formula, system, method, remark, result
splitting of chemisorbed MoOCl2 into adsorbed MoOCl and a chlorine adatom on Si-terminated Mo5Si3(110), -, harmonic transition-state theory on optB88-vdW//rev-vdW-DF2, "the same calculation in rev-vdW-DF2 missed its lab check on barriers; the barrier may be too low, as DFT didn't follow the whole path; the saddle is mainly another motion than the bond's breaking", "log10 of the rate constant of the forward reaction in s⁻¹ at 200 °C 5.6; log10 of the rate constant of the forward reaction in s⁻¹ at 300 °C 7.0; log10 of the rate constant of the forward reaction in s⁻¹ at 400 °C 8.1; log10 of the reverse rate constant in s⁻¹ at 300 °C, per site at unit coverages 5.1"
C2H6(a) → 2 CH3(a) over Cu(111), -, harmonic transition-state theory on RPBE//rev-vdW-DF2, "the reactant is unbound in this method, so this means little", log10 of the rate constant of the forward reaction in s⁻¹ at 200 °C -21.2; log10 of the rate constant of the forward reaction in s⁻¹ at 300 °C -15.5; log10 of the rate constant of the forward reaction in s⁻¹ at 400 °C -11.5
reaction Mo(HN(CH3)2)(N(CH3)2)(NH2)* → Mo(N(CH3)2)(NH2)* + HN(CH3)2* on Mo/N-terminated β-Mo2N(001), -, harmonic transition-state theory on rev-vdW-DF2, "this method missed its lab check on barriers; only an estimate, as no saddle converged", "log10 of the rate constant of the forward reaction in s⁻¹ at 200 °C 5.8; log10 of the rate constant of the forward reaction in s⁻¹ at 300 °C 7.2; log10 of the rate constant of the forward reaction in s⁻¹ at 400 °C 8.2; log10 of the reverse rate constant in s⁻¹ at 300 °C, per site at unit coverages 5.2"
the reaction CH3CH2CH2* → CH3CHCH2* + H* on Ru(0001), -, harmonic transition-state theory on r2SCAN+rVV10//rev-vdW-DF2, the same calculation in rev-vdW-DF2 missed its lab check on barriers, "log10 of the rate constant of the forward reaction in s⁻¹ at 200 °C 12.9; log10 of the rate constant of the forward reaction in s⁻¹ at 300 °C 12.9; log10 of the rate constant of the forward reaction in s⁻¹ at 400 °C 12.9; log10 of the reverse rate constant in s⁻¹ at 300 °C, per site at unit coverages 6.9"
reaction MoCp(CO)2(NO)* + O* → Mo(CO)2(NO)* + cyclo[CH(O)CHCHCHCH]* on Mo(110), -, harmonic transition-state theory on optB88-vdW//rev-vdW-DF2, "the same calculation in rev-vdW-DF2 missed its lab check on barriers; the path may rise further; only an estimate, as no saddle converged", "log10 of the forward rate constant in s⁻¹ at 200 °C, per site at unit coverages -38.2; log10 of the forward rate constant in s⁻¹ at 300 °C, per site at unit coverages -29.0; log10 of the forward rate constant in s⁻¹ at 400 °C, per site at unit coverages -22.6; log10 of the reverse rate constant in s⁻¹ at 300 °C, per site at unit coverages -12.4"
SiBr3N(CH3)2* dissociation into SiBr2N(CH3)2* and Br* on the Si-terminated C49-TiSi2(021) surface (a < c < b), -, harmonic transition-state theory on optB88-vdW//rev-vdW-DF2, the same calculation in rev-vdW-DF2 missed its lab check on barriers, "log10 of the rate constant of the forward reaction in s⁻¹ at 200 °C 8.2; log10 of the rate constant of the forward reaction in s⁻¹ at 300 °C 8.9; log10 of the rate constant of the forward reaction in s⁻¹ at 400 °C 9.4; log10 of the reverse rate constant in s⁻¹ at 300 °C, per site at unit coverages -0.4; log10 of the reaction probability per incident gas molecule at 300 °C -2.2"
the reaction CCHCHCHCHC* → CHCHCHCHC* + C* on Ir(111), -, harmonic transition-state theory on rev-vdW-DF2, this method missed its lab check on barriers, "log10 of the rate constant of the forward reaction in s⁻¹ at 200 °C -6.3; log10 of the rate constant of the forward reaction in s⁻¹ at 300 °C -2.7; log10 of the rate constant of the forward reaction in s⁻¹ at 400 °C -0.1; log10 of the reverse rate constant in s⁻¹ at 300 °C, per site at unit coverages -2.4"
the reaction Ta((CH3)3CN)* → Ta* + (CH3)3CN* on N-terminated ε-TaN(10-11), -, harmonic transition-state theory on rev-vdW-DF2, "this method missed its lab check on barriers; no saddle, and the path may rise further", "log10 of the rate constant of the forward reaction in s⁻¹ at 200 °C 1.6; log10 of the rate constant of the forward reaction in s⁻¹ at 300 °C 3.6; log10 of the rate constant of the forward reaction in s⁻¹ at 400 °C 5.0; log10 of the reverse rate constant in s⁻¹ at 300 °C, per site at unit coverages 5.2"
reaction Rh(acac)3* + H* → Rh(acac)2* + Hacac* on Rh(211), "Hacac: acetylacetone (enol), acac: acetylacetonate", harmonic transition-state theory on r2SCAN+rVV10//rev-vdW-DF2, "the same calculation in rev-vdW-DF2 missed its lab check on barriers; the energy of spin polarization is rev-vdW-DF2's; the saddle is only one stage's, and another may be higher; DFT didn't follow the whole path; the slab's lower magnetic state isn't used", "log10 of the forward rate constant in s⁻¹ at 200 °C, per site at unit coverages -3.2; log10 of the forward rate constant in s⁻¹ at 300 °C, per site at unit coverages -0.4; log10 of the forward rate constant in s⁻¹ at 400 °C, per site at unit coverages 1.6; log10 of the reverse rate constant in s⁻¹ at 300 °C, per site at unit coverages -21.0"
reaction Ni(tmeda)Cl2* → NiCl2* + tmeda* on Ni/Si-terminated NiSi(111), tmeda: tetramethylethylenediamine, harmonic transition-state theory on rev-vdW-DF2, "this method missed its lab check on barriers; the path may rise further; it probably has a faster way to split; only an estimate, as no saddle converged", "log10 of the rate constant of the forward reaction in s⁻¹ at 200 °C 8.6; log10 of the rate constant of the forward reaction in s⁻¹ at 300 °C 9.2; log10 of the rate constant of the forward reaction in s⁻¹ at 400 °C 9.6; log10 of the reverse rate constant in s⁻¹ at 300 °C, per site at unit coverages -4.1; log10 of the reaction probability per incident gas molecule at 300 °C 0.0"
"splitting of SiH3SiH2* into SiH3* and SiH2* on the scandium/silicon-terminated (010) face of ScSi (c the shortest axis, b the longest)", -, harmonic transition-state theory on RPBE//rev-vdW-DF2, -, log10 of the rate constant of the forward reaction in s⁻¹ at 200 °C 4.2; log10 of the rate constant of the forward reaction in s⁻¹ at 300 °C 5.6; log10 of the rate constant of the forward reaction in s⁻¹ at 400 °C 6.6
the reaction SiH3SiH2* → SiH3* + SiH2* on Si-terminated IrSi(011) (axes b < a < c), -, harmonic transition-state theory on r2SCAN+rVV10//rev-vdW-DF2, the same calculation in rev-vdW-DF2 missed its lab check on barriers; an adsorbate has partly split; further bonds break past the saddle, log10 of the rate constant of the forward reaction in s⁻¹ at 200 °C 5.6; log10 of the rate constant of the forward reaction in s⁻¹ at 300 °C 6.8; log10 of the rate constant of the forward reaction in s⁻¹ at 400 °C 7.7
the reaction Ni(CH3CH(CH3)NCHCNCH(CH3)CH3)(iPr-dad)* → Ni(iPr-dad)* + CH3CH(CH3)NCHCNCH(CH3)CH3* on Si-terminated NiSi2(111), "iPr-dad: 1,4-diisopropyl-1,4-diazabutadiene", harmonic transition-state theory on rev-vdW-DF2, this method missed its lab check on barriers, "log10 of the rate constant of the forward reaction in s⁻¹ at 200 °C 2.3; log10 of the rate constant of the forward reaction in s⁻¹ at 300 °C 4.1; log10 of the rate constant of the forward reaction in s⁻¹ at 400 °C 5.4; log10 of the reverse rate constant in s⁻¹ at 300 °C, per site at unit coverages -1.0"
the reaction PF2* → PF* + F* on Co(0001), -, harmonic transition-state theory on optB88-vdW//rev-vdW-DF2, the same calculation in rev-vdW-DF2 missed its lab check on barriers, "log10 of the rate constant of the forward reaction in s⁻¹ at 200 °C 5.4; log10 of the rate constant of the forward reaction in s⁻¹ at 300 °C 6.8; log10 of the rate constant of the forward reaction in s⁻¹ at 400 °C 7.7; log10 of the reverse rate constant in s⁻¹ at 300 °C, per site at unit coverages 5.8"
the reaction Al(N(CH3)2)3* + CuCl* → Al(N(CH3)2)3Cl* + Cu* on Al-terminated θ-CuAl2(001), -, harmonic transition-state theory on optB88-vdW//rev-vdW-DF2, the same calculation in rev-vdW-DF2 missed its lab check on barriers; the surface itself rearranges, "log10 of the forward rate constant in s⁻¹ at 200 °C, per site at unit coverages 3.5; log10 of the forward rate constant in s⁻¹ at 300 °C, per site at unit coverages 5.0; log10 of the forward rate constant in s⁻¹ at 400 °C, per site at unit coverages 6.0; log10 of the reverse rate constant in s⁻¹ at 300 °C, per site at unit coverages 4.0"
SiClCH3(a) → SiCH3(a) + Cl(a) on the Ni(111) facet, -, harmonic transition-state theory on optB88-vdW//rev-vdW-DF2, the same calculation in rev-vdW-DF2 missed its lab check on barriers, "log10 of the rate constant of the forward reaction in s⁻¹ at 200 °C 11.4; log10 of the rate constant of the forward reaction in s⁻¹ at 300 °C 11.6; log10 of the rate constant of the forward reaction in s⁻¹ at 400 °C 11.7; log10 of the reverse rate constant in s⁻¹ at 300 °C, per site at unit coverages 7.9"
reaction Si2H6* → 2 SiH3* on Si-terminated tetragonal MoSi2(112) precovered with 7.3 O per nm², surface cell area 1.24 nm², harmonic transition-state theory on r2SCAN+rVV10//rev-vdW-DF2, the same calculation in rev-vdW-DF2 missed its lab check on clean surfaces' barriers; the surface itself rearranges; the layer rearranges into a lower form than its reference; the layer has a lower arrangement that the search missed; counts from the reactant's rearranged layer; may include a further rebuilding of the surface; DFT didn't follow the whole path, "log10 of the rate constant of the forward reaction in s⁻¹ at 200 °C 6.6; log10 of the rate constant of the forward reaction in s⁻¹ at 300 °C 7.6; log10 of the rate constant of the forward reaction in s⁻¹ at 400 °C 8.2; log10 of the reverse rate constant in s⁻¹ at 300 °C, per site at unit coverages -7.5"
TiI4(ads) + AlCl2(ads) → AlCl2I(ads) + TiI3(ads) on Al-terminated γ-TiAl(110), -, harmonic transition-state theory on r2SCAN+rVV10//rev-vdW-DF2, "the same calculation in rev-vdW-DF2 missed its lab check on barriers; the energy of spin polarization is rev-vdW-DF2's; an adsorbed state has a lower form, perhaps behind a barrier; DFT didn't follow the whole path; the slab's lower magnetic state isn't used", "log10 of the forward rate constant in s⁻¹ at 200 °C, per site at unit coverages 11.4; log10 of the forward rate constant in s⁻¹ at 300 °C, per site at unit coverages 11.5; log10 of the forward rate constant in s⁻¹ at 400 °C, per site at unit coverages 11.6"
splitting of chemisorbed MoCl2 into adsorbed MoCl and a chlorine adatom on Si-terminated Mo3Si(110), -, harmonic transition-state theory on optB88-vdW//rev-vdW-DF2, the same calculation in rev-vdW-DF2 missed its lab check on barriers, "log10 of the rate constant of the forward reaction in s⁻¹ at 200 °C 9.7; log10 of the rate constant of the forward reaction in s⁻¹ at 300 °C 10.3; log10 of the rate constant of the forward reaction in s⁻¹ at 400 °C 10.8; log10 of the reverse rate constant in s⁻¹ at 300 °C, per site at unit coverages 11.5"
the reaction NbF* → Nb* + F* on Si-terminated NbSi2(10-12), -, harmonic transition-state theory on r2SCAN+rVV10//rev-vdW-DF2, the same calculation in rev-vdW-DF2 missed its lab check on barriers; the saddle has no imaginary mode on a rigid slab; an earlier saddle may be higher, log10 of the rate constant of the forward reaction in s⁻¹ at 200 °C 3.2; log10 of the rate constant of the forward reaction in s⁻¹ at 300 °C 4.7; log10 of the rate constant of the forward reaction in s⁻¹ at 400 °C 5.8
CH2OH* → CH2* + OH* on W(110), -, harmonic transition-state theory on r2SCAN+rVV10//rev-vdW-DF2, the same calculation in rev-vdW-DF2 missed its lab check on barriers, "log10 of the rate constant of the forward reaction in s⁻¹ at 200 °C 11.5; log10 of the rate constant of the forward reaction in s⁻¹ at 300 °C 11.8; log10 of the rate constant of the forward reaction in s⁻¹ at 400 °C 12.0; log10 of the reverse rate constant in s⁻¹ at 300 °C, per site at unit coverages -5.3"
reaction RhCl(CO)2* + Si* → Rh(CO)2* + SiCl* on Si-terminated MnP-type RhSi(011) (axes b < a < c), -, harmonic transition-state theory on optB88-vdW//rev-vdW-DF2, the same calculation in rev-vdW-DF2 missed its lab check on barriers, "log10 of the forward rate constant in s⁻¹ at 200 °C, per site at unit coverages 6.0; log10 of the forward rate constant in s⁻¹ at 300 °C, per site at unit coverages 7.4; log10 of the forward rate constant in s⁻¹ at 400 °C, per site at unit coverages 8.4; log10 of the reverse rate constant in s⁻¹ at 300 °C, per site at unit coverages 3.5"
bond-breaking step that turns adsorbed CH3N(CH3)CH2CHN(C)CH3 into adsorbed CH3N(CH2)CH2CHN(C)CH3 plus hydrogen adatom on Al/Co-terminated CoAl(110), -, harmonic transition-state theory on RPBE//rev-vdW-DF2, -, "log10 of the rate constant of the forward reaction in s⁻¹ at 200 °C 5.0; log10 of the rate constant of the forward reaction in s⁻¹ at 300 °C 6.4; log10 of the rate constant of the forward reaction in s⁻¹ at 400 °C 7.4; log10 of the reverse rate constant in s⁻¹ at 300 °C, per site at unit coverages 3.9"
splitting of chemisorbed AlHF2 into adsorbed AlHF and a fluorine adatom on Al-terminated Al3Ti(110), -, harmonic transition-state theory on RPBE//rev-vdW-DF2, -, "log10 of the rate constant of the forward reaction in s⁻¹ at 200 °C 7.1; log10 of the rate constant of the forward reaction in s⁻¹ at 300 °C 8.2; log10 of the rate constant of the forward reaction in s⁻¹ at 400 °C 8.9; log10 of the reverse rate constant in s⁻¹ at 300 °C, per site at unit coverages 11.7; log10 of the reaction probability per incident gas molecule at 300 °C 0.0"